Simulation summary

## bixbyite In2O3 (space group Ia-3), C–H complex (C(O)–H(i)), charge -1, C1 symmetry, local vibrational mode: the 3rd highest of 4, an asymmetric In-C-In stretch
RPBE at r2SCAN's lattice results
remark: its lab check passed, but had no case like this
harmonic vibrational wavenumber: 692 cm^-1

## OH-terminated amorphous Al2O3 (7.2 OH nm⁻²), reaction C4H11O3Si* + H* → C4H10 + H2O3Si* at a full inhibitor layer of butyltrihydroxysilane (bound by Si(nBu)(OH)3 + OH* → SiC4H11O3* + H2O; 3.6 per nm²), surface cell area 1.11 nm²
transition-state theory on HSE06-D3(BJ)//r2SCAN+rVV10 results
remark: r2SCAN+rVV10 missed its lab check on layers' densities and losses; one patch of a glass that a learned potential made; the slab has a lower form
Ea for desorption of the gaseous product (Arrhenius, 250 °C): 0.29 eV
log10 of the rate coefficient for desorption of the gaseous product in s⁻¹ at 250 °C: 12.6

## SiHBr/t-MoSi2(112) (Si-terminated)
rev-vdW-DF2 results
shortest bond between an Si atom of the adsorbate and an Si atom of the surface: 2.28 Å
nearest-neighbour Si_ads–Mo_surf distance: 2.55 Å
Si-H bond length of the adsorbed species: 1.50 Å
Si-Br bond length of the adsorbed species: 2.28 Å

## rock-salt MgO, (111) film at +1% biaxial strain, space group R-3m
GGA-PBEsol results
remark: not checked against measurements
lowest optical phonon frequency at q = 0 (16-atom cell, no non-analytic correction): 262 cm^-1
highest zone-centre optical phonon frequency in the 16-atom cell without LO-TO splitting: 550 cm^-1

## Ir(111) slab with a p(2×2) array of O adatoms in threefold fcc positions (¼ monolayer), O atom (bonded to C, and to Ir of the surface) of intact adsorbed Mo(CO)6, at a coverage of 0.98/nm²
r2SCAN ΔSCF on r2SCAN+rVV10 geometries results
remark: its lab check passed, but had no case like this; partly dissociated, with a bond stretched by over 18%; at best metastable, as a reacted form is lower; a bond of the surface opens
oxygen 1s electron binding energy below the Fermi level after calibration against a single experimental peak: 531.74 eV

## a free-standing (001) film of 6 cation layers cut from anatase (I41/amd) TiO2, 2×2 cell, with 1 NH3 taken up on each face per 57 Å² cell
r2SCAN+rVV10 results
adsorption energy per NH3 relative to the bare film (negative if favorable): -1.176 eV

## Ga–O2CH bond cleavage in gas-phase Ga(O2CH)
ωB97M-V//ωB97X-D3(BJ) results
remark: not checked against measurements
bond dissociation energy at 0 K: 4.81 eV

## amorphous oxide of Ga and Zn in the atomic ratio 1:2, Ga atom (neighbours O at 1.82, 1.84, 1.88 and 1.88 Å; nearest metal Ga at 2.83 Å; 4.14 Å from the defect) at an O vacancy (charge +1; the missing O was bonded to 1 Ga and 2 Zn; nearest metals Ga at 1.8 Å, Zn at 2.1 Å, Zn at 2.3 Å, Zn at 3.2 Å and Ga at 3.4 Å)
HSE06 on r2SCAN geometries results
remark: a learned potential made the glass; it may ionize in a larger cell; this form is never the stable one in HSE06
integrated s spin density within the atom's PAW sphere: 0.005 electrons
np↑ − np↓ within the atomic PAW sphere: 0.003 electrons
local d spin magnetization in the PAW sphere: 0.001 electrons

## OH-terminated amorphous SiO2 (4.1 OH nm⁻²), reaction [C2H3O2]* + HfCpCl3 → Cl* + [C2H3O2]Hf(C5H5)Cl2 (HfCpCl3 = trichloro(cyclopentadienyl)hafnium) at a full inhibitor layer of acetic acid (bound by AcOH + OH* → C2H3O2* + H2O; 3.4 per nm²), less one molecule per cell,, surface cell area 1.45 nm²
r2SCAN+rVV10 results
remark: an unconfirmed saddle; one patch of a glass that a learned potential made; the slab has a lower form
reacting Hf-O distance at the transition state: 2.62 Å
reacting Cl-Si distance at the transition state: 2.60 Å
reacting Hf-Cl distance at the transition state: 2.53 Å
reacting O-Si distance at the transition state: 1.78 Å

## a-In–Ga–Zn–O with cation ratio In:Ga:Zn = 10:1:1, O atom (neighbours Zn at 2.01 Å (which has 5 O), In at 2.12 Å (5 O), In at 2.19 Å (6 O), In at 2.24 Å (6 O); 2.55 Å from the defect) at an O vacancy holding one H (charge +1; as H on metal; the missing O was bonded to 4 In; nearest metals In at 2.0 Å, In at 2.3 Å, In at 2.6 Å, In at 2.7 Å and Ga at 3.4 Å)
r²SCAN results
remark: not checked against measurements; a learned potential made the glass; without the cell's charged background, about 0.2 eV higher per unit of positive charge; with the core hole its sign may differ
ΔEB(O 1s, initial state) with respect to the pristine-film O average: 0.02 eV
ΔEB(O 1s, initial state) with respect to the same site in the defect-free cell: 0.42 eV

## S substituting for Co at the coincidence interface of Si-terminated CoSi2(111) with N-terminated WC-type TaN(0001), 0.86 nm² of interface per solute atom, surface cell ratio 7:12, relative rotation 10.9°, residual TaN strain -2.2% / -2.2%
GGA-PBEsol results
remark: not checked against measurements; an idealized interface, with no sites tried inside the TaN; a lower structure may exist; the clean interface may be only metastable
solute binding energy at the most stable site relative to a substitutional site in bulk CoSi2, negative if bound: -1.06 eV

## Hf0.5Zr0.5O2 (monoclinic, P21/c), polar-phase (001) in-plane lattice, ε∥ = -1%, this phase in its lowest-energy epitaxial orientation, single quasirandom Hf16Zr16O64 supercell
GGA-PBEsol results
remark: not checked against measurements
energy relative to the polar orthorhombic Pca2_1 film: -48.0 meV per formula unit